{"compound": "hexagonal BN", "system": "Al on the B site adjacent to C on the B site, C1-symmetric configuration, charge -1, at the experimental lattice", "method": "RPBE", "remark": "the defect's name may not fit its relaxed structure", "defect bond length d_C-N (shortest) [Å]": 1.319}